Computed values

Compound  Case  Functional  Remark  Vertical photoionization energy for electron emission from charge state -4 [eV]
m-hafnium(IV) oxide  Rh_Hf center, net spin 0 μB at charge -3 and 1 μB at charge -4, in a metastable form at charge -3  r²SCAN  a lower electronic state was found; one charge is never the lowest (negative U); such energies were too low in their lab check  2.01